PBEsol predicts that a single rhodium adatom at a close-packed step of Cu(100) (remark: the same calculation in r2SCAN+rVV10 missed its lab check on barriers; the adatom is metastable, as it's lower once it enters or rearranges the surface) has an Ea for hopping on the upper terrace of 0.974 eV, a diffusion barrier for hopping along the lower step edge of 0.490 eV, a step-edge crossing barrier for a downward hop, referenced to the adatom at the upper edge of 1.678 eV, an EES (hopping), descent saddle relative to terrace saddle of 0.690 eV, a step-descent barrier by exchange, from the upper step edge of 0.516 eV and a ΔEES for the exchange mechanism, ETS(descent) − ETS(terrace) of -0.471 eV.